BLYP gives a (100)-oriented surface of Al₃Ga₂Zn₂ [C2/m] (5.7 Å film) (remark: doubtful: it includes the strain energy of another functional's geometry) a specific surface energy of 0.2 J/m^2.
DFT (PBEsol) predicts that a (101)-oriented surface of Co₅BSi₂ [I4/mcm] (7.7 Å film) has a specific surface energy of 2.4 J/m^2.
HSE06 hybrid DFT predicts that a (112̄0)-oriented surface of SrHOI [P6₃mc] (4.2 Å film) has a specific surface energy of 0.3 J/m^2.
EAM (force field) gives the (001) surface of Pt5Pd4 [Immm] (5.8 Å film) a specific surface energy of 2.1 J/m^2.
HSE06 hybrid DFT gives a (100)-oriented surface of FeB [Cmcm] (4.2 Å film) (remark: doubtful: it includes the strain energy of another functional's geometry) a specific surface energy of 2.9 J/m^2.
BEEF-vdW predicts that the (110) surface of Rh5Cu [C2/m] (13.6 Å film) (remark: doubtful: it includes the strain energy of another functional's geometry) has a specific surface energy of 2.3 J/m^2.
r2SCAN meta-GGA gives a (100)-oriented surface of TaTiSb [I4/mmm] (4.0 Å film) a specific surface energy of 1.7 J/m^2.
HSE06 hybrid DFT predicts that the (010) surface of HgZn3SSe3 [Cm] (6.0 Å film) has a specific surface energy of 0.3 J/m^2.
r2SCAN meta-GGA predicts that a (101̄0)-oriented surface of NiPtCo₂Fe₂ [P3̄m1] (3.5 Å film) (remark: doubtful: it includes the strain energy of another functional's geometry) has a specific surface energy of 2.2 J/m^2.
PET-OMat-S (machine-learned potential) predicts that a (112̄0)-oriented surface of SnZr₄C₂Sb [P6̄m2] (8.4 Å film) has a specific surface energy of 1.7 J/m^2.
r2SCAN+D3(BJ)-ATM predicts that a (010)-oriented surface of WSrBa₂O₆ [C2/m] (9.0 Å film) has a specific surface energy of 1.2 J/m^2.
DFT-LDA gives a (101)-oriented surface of AlTa₂ [I4/mcm] (17.8 Å film) (remark: doubtful: it includes the strain energy of another functional's geometry) a specific surface energy of 2.6 J/m^2.
r2SCAN meta-GGA gives a (112̄0)-oriented surface of CoSrSeO₆ [P312] (7.3 Å film) a specific surface energy of 0.8 J/m^2.
DFT (PBEsol) gives a (100)-oriented surface of Co₂Fe₃Mn [Cmmm] (7.9 Å film) a specific surface energy of 2.8 J/m^2.
HSE06 hybrid DFT gives a (010)-oriented surface of Ga₃BNAs₃ [Cm] (5.5 Å film) (remark: doubtful: it includes the strain energy of another functional's geometry) a specific surface energy of 0.4 J/m^2.
HSE06 hybrid DFT predicts that a (111)-oriented surface of AuCu3-type Tl₃Y [Pm3̄m] (8.1 Å film) (remark: doubtful: it includes the strain energy of another functional's geometry) has a specific surface energy of 0.6 J/m^2.
DFT (PBEsol) predicts that a (110)-oriented surface of Pb₄MgS₄Se [C2/m] (11.6 Å film) has a specific surface energy of 0.5 J/m^2.
r2SCAN meta-GGA gives a (010)-oriented surface of Bi₂Sr₂O₂Se₃ [C2/m] (4.1 Å film) a specific surface energy of 0.4 J/m^2.
WC predicts that a (110)-oriented surface of KF [Pm3̄m] (13.5 Å film) has a specific surface energy of 0.4 J/m^2.
DFT-LDA gives a (001)-oriented surface of In₂NiY [Cmcm] (7.3 Å film) (remark: doubtful: it includes the strain energy of another functional's geometry) a specific surface energy of 1.6 J/m^2.
HSE06 hybrid DFT gives a (100)-oriented surface of AcOBr [P4/nmm] (10.7 Å film) a specific surface energy of 0.7 J/m^2.
r2SCAN+SOC gives the (110) surface of MgCu2SiS2Se2 [Fmm2] (5.5 Å film) (remark: doubtful: it includes the strain energy of another functional's geometry) a specific surface energy of 0.6 J/m^2.
N12-SX gives a (0001)-oriented surface of CeCs₂Cl₆ [P3̄m1] (12.0 Å film) (remark: doubtful: it includes the strain energy of another functional's geometry) a specific surface energy of 0.1 J/m^2.
HSE06 hybrid DFT predicts that a (100)-oriented surface of NbHf₄C₅ [I4/m] (3.6 Å film) (remark: doubtful: it includes the strain energy of another functional's geometry) has a specific surface energy of 2.8 J/m^2.